Simulation summary

## Mo2SSe2Te (space group P21/m), sheet, 1 layer
PBE+D3(BJ) results
remark: doubtful
ionization potential: 5.07 eV

## monoclinic ScInGaAlO<sub>6</sub> (space group Cm, no. 8)
r²SCAN+D3(BJ)-ATM results
volume: 10.9 Å³/atom